First-principles data

* RbPSe6 (space group Pca21): r2SCAN calculated direct gap E<sub>g</sub>^dir 2.17 eV